According to G0W0@ωB97X-D3(BJ)//ωB97X-D3(BJ), gaseous SnCl2(AsH3) (name: (arsine)dichlorotin) (remark: not checked against measurements) has an ionisation energy of occupied level 2, counted from the highest, degenerate levels grouped of 10.6 eV, an ionisation energy of occupied level 3, counted from the highest, degenerate levels grouped of 10.7 eV, an ionisation energy of occupied level 4, counted from the highest, degenerate levels grouped of 11.1 eV, an ionisation energy of occupied level 5, counted from the highest, degenerate levels grouped of 11.6 eV, an ionisation energy of occupied level 6, counted from the highest, degenerate levels grouped of 12.2 eV and an ionisation energy of occupied level 7, counted from the highest, degenerate levels grouped of 12.2 eV.

According to G0W0@ωB97X-D3(BJ)//ωB97X-D3(BJ), gaseous InFCl2 (name: dichlorofluoroindium) (remark: not checked against measurements) has an ionisation energy of occupied level 2, counted from the highest, degenerate levels grouped of 12.4 eV, an ionisation energy of occupied level 3, counted from the highest, degenerate levels grouped of 12.7 eV, an ionisation energy of occupied level 4, counted from the highest, degenerate levels grouped of 13.2 eV, an ionisation energy of occupied level 5, counted from the highest, degenerate levels grouped of 14.1 eV, an ionisation energy of occupied level 6, counted from the highest, degenerate levels grouped of 14.3 eV and an ionisation energy of occupied level 7, counted from the highest, degenerate levels grouped of 14.4 eV.

According to G0W0@ωB97X-D3(BJ)//ωB97X-D3(BJ), gaseous GaMe2(SiH3) (name: dimethyl(silyl)gallium) (remark: not checked against measurements) has an ionisation energy of occupied level 2, counted from the highest, degenerate levels grouped of 10.0 eV, an ionisation energy of occupied level 3, counted from the highest, degenerate levels grouped of 12.3 eV, an ionisation energy of occupied level 4, counted from the highest, degenerate levels grouped of 13.8 eV, an ionisation energy of occupied level 5, counted from the highest, degenerate levels grouped of 13.9 eV, an ionisation energy of occupied level 6, counted from the highest, degenerate levels grouped of 17.6 eV and an ionisation energy of occupied level 7, counted from the highest, degenerate levels grouped of 21.9 eV.

At the G0W0@ωB97X-D3(BJ)//ωB97X-D3(BJ) level, gaseous SnMe(SiH3) (name: methyl(silyl)tin) (remark: not checked against measurements) shows an ionisation energy of occupied level 2, counted from the highest, degenerate levels grouped of 9.6 eV, an ionisation energy of occupied level 3, counted from the highest, degenerate levels grouped of 12.2 eV, an ionisation energy of occupied level 4, counted from the highest, degenerate levels grouped of 14.0 eV, an ionisation energy of occupied level 5, counted from the highest, degenerate levels grouped of 14.4 eV, an ionisation energy of occupied level 6, counted from the highest, degenerate levels grouped of 17.6 eV and an ionisation energy of occupied level 7, counted from the highest, degenerate levels grouped of 22.1 eV.